* germanium (Ge), substitutional Mo (MoGe), at the measured lattice, charge 0, spin 1, about Td symmetry, nucleus: Mo with 4 Ge at 2.48 to 2.49 Å, part of the defect and with the most spin: r²SCAN on HSE06 geometries (remark: transition-metal guests' couplings missed their lab check; the orbital term is left out, and may be large) ⁹⁵Mo Fermi contact coupling 23.2 MHz, anisotropic ⁹⁵Mo hyperfine constant b (A∥ = a + 2b) 0.00 MHz
* bare W(110), band of the antisymmetric Mo-Cl stretch of Cl bonded to Mo and W (one mode per cell) at the reacting site before the step MoCl4* → MoCl3* + Cl* (earlier: MoCl5 dissociates at its bond to Cl), 1.1 nm² cell: r²SCAN+rVV10 (remark: such values missed their lab check in r2SCAN+rVV10) band position (harmonic approximation) 306 1/cm
* gaseous CaH, name: calcium monohydride: binary-encounter-Bethe (BEB) theory on Hartree-Fock orbitals with an ωB97M-V threshold (remark: this method missed its lab check) maximum total ionisation cross section by electron impact 6.83 Å²
* tetragonal SrTiO3 (I4/mcm), Tc on Ti's site, net spin 2 μB at charge +1 and 3 μB at charge 0: HSE06 + one-dimensional multiphonon theory (remark: the carrier changes its orbital on the way; depends on the cell's size; may include a distortion of the host itself; from an extrapolated curve; such values missed their lab check badly, and real capture can be far faster) hole trapping cross-section at room temperature, direct multiphonon mechanism, trap charge 0 before capture 4.8e-17 cm², hole trapping cross-section at 150 K, direct multiphonon mechanism, trap charge 0 before capture 4.8e-17 cm², hole trapping cross-section at 450 K, direct multiphonon mechanism, trap charge 0 before capture 5.9e-17 cm², C_p (300 K, direct multiphonon capture, defect charge q = 0 before capture) 3.1e-10 cm³/s, apparent activation energy E_σ for hole capture at charge 0, from the cross-section near 300 K 0.01 eV
* gaseous TaCl5(NMe3), name: pentachloro(trimethylamine)tantalum: G0W0@ωB97X-D3(BJ)//ωB97X-D3(BJ) (remark: not checked against measurements) negative of the energy of occupied level 13 relative to vacuum, counted from the highest, degenerate levels grouped 14.4 eV, negative of the energy of occupied level 14 relative to vacuum, counted from the highest, degenerate levels grouped 15.1 eV, negative of the energy of occupied level 15 relative to vacuum, counted from the highest, degenerate levels grouped 16.9 eV, negative of the energy of occupied level 16 relative to vacuum, counted from the highest, degenerate levels grouped 17.6 eV, negative of the energy of occupied level 17 relative to vacuum, counted from the highest, degenerate levels grouped 21.0 eV, negative of the energy of occupied level 18 relative to vacuum, counted from the highest, degenerate levels grouped 23.8 eV
* silicon (Si), substitutional Se next to substitutional As (SeSi–AsSi), charge 0, spin 1/2, about C3v symmetry, nucleus: As with 3 Si at 2.38 Å, part of the defect, 4.05 Å from the atom with the most spin: DD-PBE0 on HSE06 geometries (remark: probably depends on the cell's size; rough, as it's sensitive to the k-mesh; the isotropic part lacks core polarization) A_iso(⁷⁵As) 71.2 MHz, axial hyperfine interaction parameter b for ⁷⁵As (where A∥ = a + 2b) 0.45 MHz
* bare Al(111) substrate, ordered monolayer of the amine C12H27N (R-NH2 → RNH2*, R = dodecyl), 3.63 molecules per nm², 1 per cell: BEEF-vdW on rev-vdW-DF2 geometries (remark: not checked against measurements; a thicker slab binds a little more weakly) grafting energy per molecule from the vapour onto the ungrafted surface (favourable when negative) -1.31 eV
* the first transition state in the aqueous cleavage of the Zn-Se bond of Zn(OH)(H2O)2-SeH (a cluster model of ZnSe) by HF, 3 further explicit waters, etchant at 1 mol/L, a path on which the metal first binds the new group; at this point: Zn-F forms: ωB97M-V/SMD//B3LYP-D4 Zn–Se(leaving group) Wiberg bond index 0.32, IAO-derived charge of the zinc center 1.49 e, IAO partial charge of the leaving selenium atom -0.84 e, Wiberg bond order of the Zn–F bond being formed 0.06
* Al2O3 film on the Al0.25Ga0.75N(0001) substrate, O atom (bonded to 2 Al at 1.76 to 1.79 Å and 1 Ga at 2.06 Å; 2.5 Å from the defect's centre; 1.1 Å into the amorphous Al2O3 from the interface at the Ga face (0001) of Al0.25Ga0.75N) at an O vacancy (charge +2; 3.0 Å into the amorphous Al2O3 from the interface at the Ga face (0001) of Al0.25Ga0.75N) in a stack: HSE06 ΔSCF (remark: atoms' shifts narrowly missed their lab check; one small model of the interface; the glass has partly ordered) O 1s BE shift vs. the same atom without the defect 1.58 eV
* TaN (P-62m), added Pt atom, having taken the site of one N, which it pushed off: DFT (r2SCAN) QTAIM atomic charge q(Pt) -1.21 e, local magnetic moment on Pt 0 Bohr magnetons, V_rel 22.0 Å³, nearest Pt–N separation 2.15 Å, nearest Pt–Ta separation 2.35 Å
* Ta2C (P-3m1), Cl trapped at a vacancy of Ta, Cl next to 3 Ta and 3 C, including the vacancy's formation, Cl taken from Cl2 gas, removed Ta referred to the pure element: RPBE on rescaled r²SCAN geometries (remark: not checked against measurements) solution energy without ZPE correction 4.23 eV, solution energy E_sol with r²SCAN ZPE 4.27 eV
* amorphous phosphosilicate with a 1:8 phosphorus-to-silicon atom ratio (represented by Si32P4O74), reaction Si-O + H2S → Si-SH + H-O of one molecule with one Si-O bond, at one 1.62 Å bond picked for a low transition state, with the attacked Si bonded to 4 O, and the leaving O to 2 Si at an angle of 132° to the bond: r²SCAN on r²SCAN+rVV10 geometries (remark: barely checked against measurements; the glass is a bond-switching model; probably about 0.2 eV too low, to judge by coupled cluster on molecules) ΔE‡ (relative to the separated gas molecule and glass) 1.51 eV, activation energy relative to the molecule's lowest-energy state next to the bond 1.38 eV
* a Ga vacancy near the interface of pseudomorphic Al0.5Ga0.5N on GaN(0001), 3.5 Å into the Al0.5Ga0.5N from interface 2, the N face, (000-1), of GaN against Al0.5Ga0.5N, at a site bonded to 4 N, Fermi level at the VBM of GaN, against α-Ga: hybrid DFT (HSE06) (remark: one site in one model; the defect moves or rebonds away from this site; a hybrid's energy for a metal is a doubtful reference; not checked against measurements) defect formation energy E_f for q = +4 6.37 eV, defect formation energy E_f for q = +3 6.24 eV, defect formation energy E_f for q = +2 7.10 eV
* monoclinic HfO2 (P21/c), vacancy of Hf next to a vacancy of O, on the O site with 3 Hf neighbours at a mean 2.08 Å, net spin 0 μB at charge -2 and 1 μB at charge -3, in a metastable form at charge -2: DFT (r2SCAN) (remark: the host also self-traps holes; such energies were too low in their lab check) vertical luminescence energy for valence-band hole capture, initial defect charge -3 3.00 eV
* Al2SbAs (P-4m2), Ca at the Al position (CaAl), an ordered alloy: hybrid DFT (HSE06) (remark: spin-orbit coupling matters here, and is left out; not converged with the cell's size; a lower state may be missing; a charge may not be stable; not checked against measurements) transition level ε(1+/0) measured from the VBM 0.07 eV, transition level ε(1+/0) measured down from the CBM 1.27 eV
* tetragonal HfO2 in P42/nmc with La at 3.12% and Y at 3.12% of the cation sites and O vacancies at 1.56% of the O sites for charge neutrality, stress-free, one quasi-random Hf30LaYO63 cell: hybrid DFT (HSE06) (remark: not checked against measurements; the tetragonal cell is distorted, and is tetragonal only on average) calculated band gap (counting any defect levels) 5.88 eV
* interstitial O near the interface of amorphous Al2O3 on amorphous SiO2, 5.5 Å into the amorphous Al2O3 from interface 2, bonded to 1 O at charge +2, bonded to 2 Al at charge -2, Fermi level at the VBM of amorphous Al2O3, against O2 molecules: HISS (remark: one site in one model; includes a wider rearrangement of the stack; not converged with the cell's size; not checked against measurements) defect formation energy E_f for q = +1 -2.00 eV, defect formation energy E_f for q = 0 0.23 eV
* α-aluminum oxide (R-3c), Zr at the Al position next to Mg at the Al position (ZrAl–MgAl), charge 0: DFT (r2SCAN) (remark: such values missed their lab check) initial-state O 1s core-level binding-energy shift relative to the perfect crystal (single atom 1.4 Å from the defect center, lower value of the 2 inequivalent sites at that distance) -0.11 eV, initial-state chemical shift of the oxygen 1s binding energy, referenced to the perfect lattice, for the atom with the higher value of 2 distinct kinds lying 1.4 Å from the centre of the defect 0.17 eV, initial-state shift in O 1s core-electron binding energy (ΔCEBE) from its perfect-crystal value, for a single atom 2.3 Å from the defect center -0.34 eV, initial-state shift in O 1s core-electron binding energy (ΔCEBE) from its perfect-crystal value, for a single atom 2.4 Å from the defect center 0.26 eV, initial-state shift in O 1s core-electron binding energy (ΔCEBE) from its perfect-crystal value, for a single atom 2.5 Å from the defect center -0.61 eV, initial-state shift in O 1s core-electron binding energy (ΔCEBE) from its perfect-crystal value, for a single atom 2.7 Å from the defect center 0.53 eV
* low quartz (silicon dioxide), S at the O position next to Hf at the Si position (SO–HfSi), charge +1, spin 1/2, about C1 symmetry, nucleus: O with 2 Si at 1.60 to 1.62 Å, 3.05 Å from the atom with the most spin, the higher in isotropic coupling's size of 2 such: DD-PBE0 on HSE06 geometries ¹⁷O isotropic hyperfine coupling constant -2.44 MHz, electron–nuclear dipolar coupling constant T for ¹⁷O (A∥ = A_iso + 2T) -1.82 MHz, nuclear quadrupole coupling constant of ¹⁷O -5.17 MHz, Voronoi spin population of the atom 0.010 electrons
* zinc-blende GaP (F-43m), P on Ga's site, charge +1, Td symmetry: RPBE at r²SCAN's lattice (remark: the cell may be too small) average distance between the defect P atom and 4 neighboring P atoms (64-site supercell, single k-point) 2.311 Å
* amorphous indium gallium oxide with an atomic In:Ga ratio of 2:1, O atom (bonded to 2 In and 1 Ga; 2.97 Å from the defect) at interstitial H (charge -1; as a hydroxyl; nearest metals In at 2.6 Å, In at 2.8 Å, In at 2.8 Å, In at 2.8 Å and Ga at 2.8 Å): DFT (r2SCAN) (remark: not checked against measurements; a learned potential made the glass; metals trap two of the electrons, and in HSE06 such forms are almost never as stable as charge +1; includes a lasting rearrangement of the glass; without the cell's charged background, about 0.2 eV higher per unit of positive charge; with the core hole its sign may differ) initial-state oxygen 1s core-electron binding energy minus its mean value in the film without defects -0.14 eV, change in the atom's initial-state O 1s binding energy on introducing the defect -0.03 eV
* aluminum nitride (AlN) (P63mc), substitutional S on the N site at a pure-edge threading dislocation (b = a), Burgers vector 1/3⟨11-20⟩, line along [0001], glide plane (1-100), core structure: 4 ring, one defect per 10.0 Å of line: DFT (r2SCAN) (remark: this method missed its lab check in Si; the clean core has a lower form, which was corrected for; the core shifts or is rebuilt, so it depends on the defects' spacing) E_b to the dislocation (E_b > 0 attractive), E_F − E_VBM = 0.56 eV 2.52 eV, E_b to the dislocation (E_b > 0 attractive), E_F − E_VBM = 3.09 eV 2.90 eV
* Ti diffusion along the Σ11 (113)[1-10] symmetric tilt grain boundary in fcc Ir: DFT (PBEsol) (remark: the same calculation in r2SCAN missed its lab check) Arrhenius activation energy for diffusion along [1-10], including any point-defect formation term 2.93 eV, Arrhenius activation energy for diffusion along [33-2], including any point-defect formation term 4.12 eV, minimum activation energy over directions, referenced to bulk diffusion -1.87 eV, effective boundary activation energy with segregation, Q_gb + E_seg, minus the bulk activation energy (lowest-Q direction) -1.87 eV
* gallium(III) nitride (GaN), missing Ga atom next to Sc at the Ga position (VGa–ScGa), in its lowest form at each charge: DD-r²SCAN (remark: not checked against measurements) lowest principal elastic dipole moment at charge -2 and E_F = E_v (positive sign: defect expands the lattice) 8.3 eV, intermediate principal value of the elastic dipole tensor (positive = expansive) for charge state -2, Fermi level at the VBM 11.9 eV, largest elastic dipole eigenvalue at charge -2, Fermi energy at the valence-band maximum (positive if the lattice expands) 13.7 eV